Computed values

Within GGA-PBEsol, BaSrZn2SiAl [P3m1] (remark: doubtful: the average over energy may be far from the value at the Fermi level itself, and can even change the other way) is found to have a density of states within about 0.2 eV of the Fermi level of 0.600 states/eV per atom. Rh$_{5}$Cu [P4/mmm] (at p = 4 GPa) was studied in r2SCAN meta-GGA, where its density of states within about 0.2 eV of the Fermi level equals 1.236 states/eV per atom.